Calculated properties

DFT (PBEsol) run on Sc2TaNbO8 (P2) finished: average distance d_avg from Sc to the 6 nearest atoms = 2.112 angstrom